Simulation summary

crystal & symmetry & system & functional & remark & result \\
\hline
Po$_3$Bi$_2$ & - & free-standing 2D crystal, bilayer, one layer rotated by 180°, Po directly above Po & HSE06+D3 & - & theoretical direct band gap 0.767 eV; interlayer binding energy of the bilayer 0.187 J m-2 \\
PtCo4 & I4/m & - & DFT-PBEsol & - & total magnetic moment per atom 1.4 Bohr magnetons per atom \\
VSnO$_4$ & Cmmm & 1/1 superlattice & PBE0-1/3 & - & theoretical VBM–CBM gap 4.7 eV \\
AlGaTeSSe & Cc & 1/1 superlattice & PET-OMAD-S (machine-learned potential) & - & bulk modulus 23 GPa \\
Co2CuAl2 & I4mm & - & rev-vdW-DF2 & doubtful: it includes the strain energy of another functional's geometry & formation energy from the elements -0.4 eV/atom \\
Cr$_4$BC & P4/mbm & 2/2 superlattice & DFT-r2SCAN & - & volume per atom 9 Å3/atom \\
TiPdAu & Cmme & 2 + 2 superlattice & DFT-PBEsol & - & calculated density 12.32 g/cm^3; avg. NN distance r$_{NN}$ 2.662 Å; cell length a 4.726 Å; b-axis lattice constant 8.483 Å; unit cell dimension c 9.444 Å; average nearest-neighbor distance around Au (CN = 10) 2.797 Å \\
SnPbSb2O4ICl & Cm & 2 + 2 superlattice & MACE-MPA-0 (machine-learned potential) & - & formation energy from the elements -1.3 eV/atom \\
LaYScGaC & Pmmm & 1/1 superlattice & PBEsol+SOC & - & density of states within about 0.4 eV of the Fermi energy 0.599 states/eV per atom \\
HfFeIr$_2$Co$_2$Al$_2$ & P$\bar{4}$m2 & - & r²SCAN-L & - & density of states within about 0.4 eV of the Fermi energy 0.404 states/eV per atom; spin polarisation of the electronic states near the Fermi level 3.48 %; max. atomic spin moment m$_s$ 2.998 Bohr magnetons \\
Ti$_2$Ni$_3$ & I4/mmm & - & DFT-HSE06 & - & density of states within about 0.4 eV of the Fermi energy 0.454 states/eV per atom \\
Nb$_2$S$_3$ & P2$_1$/m & - & r²SCAN+D3(BJ) & doubtful: it includes the strain energy of another functional's geometry & formation energy from the elements -1.4 eV/atom \\
PbSnSe$_2$ & - & free-standing 2D crystal, bilayer, one layer rotated by 180°, Pb over deeper-lying Se & HISS & doubtful & work function φ 5.7 eV \\
Ti$_3$Ag$_3$Pt$_2$ & R$\bar{3}$m & 1/1 superlattice & DFT-HSE06 & - & theoretical VBM–CBM gap 0.0 eV \\
LaYIr$_2$As$_2$ & Imm2 & 1/1 superlattice & DFT-PBEsol & - & density of states within about 0.4 eV of the Fermi energy 0.557 states/eV per atom \\
Rb$_2$LaReN$_4$ & I$\bar{4}$ & - & DFT-HSE06 & - & volume per atom 22 Å3/atom \\